First-principles data

With r²SCAN, we obtain for Ba3 Pt1 Sr2 (#71) an a-axis lattice constant of 4.499 Å, a b of 6.291 Å, a length of lattice vector c of 22.58 Å, a mass per unit volume of 4.064 g/cm³, a mean NN distance of 3.551 Å and a min. internuclear distance of 3.123 Å.
With r²SCAN+D3(BJ), we obtain for O4 Y2 Zn1 (#12) a calculated widest band gap in the vicinity of the Fermi level of 3.548 eV and a calculated energy gap between occupied and unoccupied states of 3.548 eV.
Calculations on the (100) surface of Al2PAs (Pca21) (6.8 Å film) with HSE06 yield a mean NN distance of 2.355 Å, a distance between the top and bottom atomic planes of the slab of 6.284 Å and a min. internuclear distance of 2.302 Å.
With r²SCAN, we obtain for the Ni5 Pt4(1 0 0) surface (#139) (3.9 Å film) an E_surf of 2.25 J/m^2.
Calculations on a Cd-on-Ca substitution (16-fold site) in Ca3 Pd1 Zn8 (#12) (1 in 9) with rev-vdW-DF2 (remark: doubtful: it includes the strain energy of another functional's geometry) yield a substitutional energy of 0.58 eV.
Calculations on a neutral Ir-site vacancy in Ba1 Ir2 O6 (#162) (27-atom cell) with PBEsol yield a density of states within about 0.4 eV of the Fermi energy of 0.615 states/eV per atom.
With PBEsol, we obtain for Cd2 Hg2 Mg1 S5 (#119) a Debye temperature derived from elastic moduli of 202.4 K.
With HSE06, we obtain for an Au-on-Ni substitution in Al6 Cu1 Ni2 Pt3 (#10) (1 in 4) a substitutional energy of 0.86 eV.
With TM, we obtain for a (001)-oriented film of Pd2 Ta1 (about 12 Å thick, with Ag for the outermost Pd) a calculated Eg of 0.00 eV.
Calculations on CaInAlF6 (P312) with DD-PBE0 yield a calculated widest band gap in the vicinity of the Fermi level of 7.286 eV and a calculated energy gap between occupied and unoccupied states of 7.286 eV.
With vdW-DF3-opt1, we obtain for Ni substituting for Ir in TiIrCuAl (F-43m) (1 in 8) a density of states within about 0.4 eV of the Fermi energy of 0.622 states/eV per atom.
Calculations on a Pb-on-Mg substitution in Cu1 Ga2 La1 Mg1 (#119) (1 in 5) with PBEsol yield a substitutional energy of 0.07 eV.
With HSE06, we obtain for the Cl3 Li2 Tl1(0 1 0) surface (#71) (10.2 Å film) an E_surf of 0.10 J/m^2.
Calculations on the Fe1 Ir2 Pt1(1 0 0) surface (#119) (5.7 Å film) with HISS (remark: doubtful: it includes the strain energy of another functional's geometry) yield an E_surf of 2.69 J/m^2.
Calculations on La2Y3 (R-3m) with PBEsol yield a lowest zone-center optical phonon frequency (negative if imaginary) of 35.13 1/cm.
Calculations on a neutral Pt-on-Zn antisite (site 3 of 3) in PtZn3 (C2/m) (32-atom cell) with BEEF-vdW yield a density of states within about 0.4 eV of the Fermi energy of 0.314 states/eV per atom.